Calculated properties

Calculations on the removal of one chlorine atom from an isolated GeHF2Cl molecule to leave GeHF2 with PBE0-D3(BJ)//ωB97X-D3(BJ) (remark: not checked against measurements) yield a BDE(0 K) of 4.06 eV. With r²SCAN+rVV10, we obtain for a single Cu adatom on monolayer WSe2 (unreacted with the surface) (remark: this method missed its lab check) a binding energy relative to the free atom (positive = bound) of 1.32 eV. With r²SCAN, we obtain for an In atom (bonded to 5 O; 3.92 Å from the defect) at an O vacancy holding one H (charge -1; as H on metal; the missing O was bonded to 3 In; nearest metals In at 2.0 Å, In at 2.6 Å, In at 2.9 Å, Zn at 3.1 Å and In at 3.6 Å) in underdense amorphous InGaZnO4 of density 4.75 g/cm³ (remark: not checked against measurements; a learned potential made the glass; metals trap two of the electrons, and in HSE06 such forms are almost never as stable as charge +1; without the cell's charged background, about 0.2 eV higher per unit of positive charge; with the core hole its sign may differ) an In 1s XPS binding energy shift (initial-state approximation) referenced to the mean of all In sites in the defect-free film of -0.04 eV and an initial-state In 1s core-level binding energy shift relative to the same atom in the defect-free structure of 0.30 eV. With LC-ωPBE-D3(BJ)/SMD//B3LYP-D4, we obtain for hydrolysis of the Ge–O bond of GeF3-OSiH3 (a cluster model of SiGe oxide) in aqueous solution (+3 explicit H2O, pure H2O, associative) (remark: this method missed its lab check; the change with temperature is unreliable) a common logarithm of the transition-state theory (TST) rate per bond per second in pure water at 80 °C of 5.4 and a common logarithm of the transition-state theory (TST) rate per bond per second in pure water at 160 °C of 6.8.